Calculated properties

Compound  Case  Functional  Remark  Nickel 2p3/2 core-electron binding energy shift (ΔCEBE) from the same level in the substrate [eV]
bare NiSi(010), in the setting Pnma, whose b is the shortest axis  surface Ni atom (bonded to 6 Si, and to N of the adsorbate; 1.7 Å below the adsorbate-free surface's top heavy atom) beside adsorbed atomic N, coverage 0.89 per nm²  RPBE ΔSCF on r²SCAN+rVV10 geometries  its lab check passed, but had no case like this; the thin slab distorts; the surface is metastable, as it has a lower form  -0.40